DFT results

Formula & Symmetry & Case & Theory & Remark & Calculated band gap [eV] & measured \\
\hline
Ag$_2$Cl$_6$MnPb & R$\bar{3}$, #148 & - & HSE06 & - & 4.08 & - \\
C$_5$Ta$_3$W$_2$ & Immm, #71 & - & PBEsol & - & 0.00 & - \\
RhTa & P4/nmm, #129 & (0 0 1) facet, film 6.0 angstroms in thickness & PBEsol+DMFT & - & 0.00 & bulk RhTa (phase not stated): band gap 0 eV (a metal, no gap) \\
C$_4$HfW$_2$Zr & C2/m, #12 & (0 1 0) facet, film 6.3 angstroms in thickness & HSE12s & - & 0.00 & - \\
BaMnO$_6$SrZr & F$\bar{4}$3m, #216 & - & PBEsol & not the ground state & 1.27 & - \\
Au$_2$PdZn$_6$ & C2/m, #12 & (1 0 0) facet, film 8.3 angstroms in thickness & BLYP & - & 0.00 & - \\
Co$_3$Fe$_2$NiPd$_2$ & P$\bar{1}$, #2 & - & HSE06 & - & 0.00 & - \\
AgGaMgPt & F$\bar{4}$3m, #216 & (1 1 0) facet, film 11.1 angstroms in thickness & HSE06 & - & 0.00 & - \\
CuNb$_2$Si$_2$ & Immm, #71 & (1 0 0) facet, film 5.5 angstroms in thickness & r2SCAN & - & 0.00 & - \\
La$_2$Sc$_3$ & R$\bar{3}$m, #166 & (11$\bar{2}$0) facet, film 5.1 angstroms in thickness & PBEsol & - & 0.00 & - \\
Ba4Cu8TeSe7 & Pm & - & M05 & - & 2.54 & - \\
Se$_2$Te & C2/m, #12 & two-dimensional crystal, 2 layers thick & MVS & - & 1.60 & - \\